Calculated properties

[DFT-PBEsol] trigonal YGaN₂ (space group P3m1), -2.4% isotropic strain within the (0001) plane: low-frequency dielectric constant = 13.4